Calculated properties

Ni_i in amorphous Si₄O₅N₂, q = +2, ensemble mean over amorphous models, lowest-energy site in each
functional: r²SCAN
remark: this method missed its lab check; a learned potential made the glass
distance from Ni to its nearest atom: 1.85 Å

Ni_i in amorphous HfSiO₄, q = +2, ensemble mean over amorphous models, lowest-energy site in each
functional: r²SCAN
remark: this method missed its lab check; a learned potential made the glass
distance from Ni to its nearest atom: 1.95 Å

an extra Ni atom in borophosphosilicate glass with three B and two P to 14 Si, charge 0, mean over cells' lowest sites
functional: r²SCAN
remark: this method missed its lab check; the glass is a bond-switching model
distance from Ni to its nearest atom: 1.83 Å

gallium arsenide GaAs [F4̄3m], Ni_Ga substitutional defect at a 30° Shockley partial with As core, Burgers vector 1/6⟨112⟩, line along ⟨110⟩, glide plane (111), core structure: glide set, with its core atoms paired along the line, one defect per 16.0 Å of line
functional: r²SCAN
distance from Ni to its nearest atom (in the bulk, charge -1): 2.35 Å
Löwdin charge of Ni (in the bulk, charge -1): 0.81 e
Hirshfeld moment of Ni (in the bulk, charge -1): 1.25 μB

aluminum nitride AlN [P6₃mc], nickel on the aluminum sublattice at a threading screw dislocation with b = [0001], pure screw, b = [0001] along its own line, minimum-energy core found, single defect in a cell 10.0 Å long along the line
functional: r²SCAN
distance from Ni to its nearest atom (in the bulk, charge -1): 2.00 Å
Löwdin charge of Ni (in the bulk, charge -1): 1.26 e
Hirshfeld moment of Ni (in the bulk, charge -1): 1.59 μB